{"formula": "beta-trisilicon tetranitride", "case": "substitutional phosphorus impurity at the silicon site neighboring a substitutional phosphorus impurity at the silicon site, charge +1, spin 1/2, about C1 symmetry, nucleus: N with 2 P at 1.58 to 2.08 Å and 1 Si at 1.73 Å, 2.08 Å from the atom with the most spin", "xc": "hybrid DFT (HSE06)", "remark": "this charge is never the stable one", "PAW-sphere p spin population of the atom [electrons]": 0.112}
{"formula": "quartz (silicon dioxide)", "sg": "P3₂21, trigonal", "case": "substitutional gold impurity at the silicon site, charge -2, spin 1/2, about C1 symmetry, nucleus: O with 1 Si at 1.55 Å and 1 Au at 2.38 Å, 2.38 Å from the atom with the most spin", "xc": "hybrid DFT (HSE06)", "PAW-sphere p spin population of the atom [electrons]": 0.050}
{"formula": "baddeleyite-type hafnium dioxide", "case": "substitutional magnesium impurity at the hafnium site, charge -1, spin 1/2, about C1 symmetry, nucleus: O with 2 Hf at 1.98 to 2.00 Å and 1 Mg at 2.13 Å, 2.77 Å from the atom with the most spin", "xc": "hybrid DFT (HSE06)", "remark": "this charge is never the stable one", "PAW-sphere p spin population of the atom [electrons]": 0.019}
{"formula": "monoclinic ZrO2", "sg": "P21/c", "case": "N on O's site next to interstitial H, charge +1, spin 1/2, on the O site with 3 Zr at a mean 2.09 Å, about C1 symmetry, nucleus: O with 3 Zr at 2.07 to 2.15 Å, 2.67 Å from the atom with the most spin", "xc": "hybrid DFT (HSE06)", "remark": "this charge is never the stable one", "PAW-sphere p spin population of the atom [electrons]": 0.015}